Computed values

compound & case & functional & remark & 0 K thermochemical threshold energy [eV] \\
\hline
gas-phase dissociative ionization e⁻ + HfF4(NHMe2) → HfF3(NHMe2) + F⁺ + 2 e⁻ & - & r2SCAN-D4//ωB97X-D3(BJ) & not checked against measurements & 24.51 \\
the gas-phase dissociative electron attachment e⁻ + NsBu2 → CH3CH2CHNCH(CH3)CH2CH3 + CH3⁻ & parent molecule: di-sec-butylaminyl radical & CCSD(T)//ωB97X-D3(BJ) & not checked against measurements & 0.72 \\
the gas-phase dissociative electron attachment e⁻ + TaH2Cl3 → TaH2Cl2⁻ + Cl & - & PBE0-D3(BJ)//ωB97X-D3(BJ) & not checked against measurements & 2.81 \\
gas-phase dissociative ionization e⁻ + Cu(acac)(NH3) → Cu(acac) + NH3⁺ + 2 e⁻ & acac: acetylacetonato & ωB97M-V//ωB97X-D3(BJ) & not checked against measurements & 11.27 \\
dissociative electron attachment to gas-phase SbOCl yielding SbO⁻ + Cl & - & B2GP-PLYP-D3(BJ)//ωB97X-D3(BJ) & not checked against measurements & 1.93 \\
dissociative electron ionization of gaseous Mn(OAc) to rearranged OAc⁺ + Mn + 2e⁻ & - & r2SCAN-D4//ωB97X-D3(BJ) & not checked against measurements & 11.94 \\
the gas-phase dissociative ionization e⁻ + Hf(NMe2)3(NEtMe) → Hf(NMe2)3 + NEtMe⁺ (rearranged) + 2 e⁻ & - & r2SCAN-D4//ωB97X-D3(BJ) & not checked against measurements & 9.21 \\
gas-phase dissociative electron attachment e⁻ + In(CH2SiMe3)Cl2 → In(CH2SiMe3)Cl⁻ + Cl & - & r2SCAN-D4//ωB97X-D3(BJ) & not checked against measurements & 1.69 \\
the gas-phase dissociative ionization e⁻ + LaI2(OH) → LaI2 + OH⁺ + 2 e⁻ & - & r2SCAN-D4//ωB97X-D3(BJ) & not checked against measurements & 18.38 \\
dissociation of an isolated WCl$_{4}$Br molecule into WCl$_{3}$Br and Cl⁻ upon capture of a free electron & - & B2GP-PLYP-D3(BJ)//ωB97X-D3(BJ) & not checked against measurements & -0.64 \\
the gas-phase dissociative electron attachment e⁻ + AlCl2(NCO) → AlCl2⁻ + NCO & - & PBE0-D3(BJ)//ωB97X-D3(BJ) & not checked against measurements & 2.80 \\
gas-phase dissociative electron attachment e⁻ + MoCp(OMe) → Mo(OMe) + Cp⁻ & - & B2GP-PLYP-D3(BJ)//ωB97X-D3(BJ) & not checked against measurements & 2.64 \\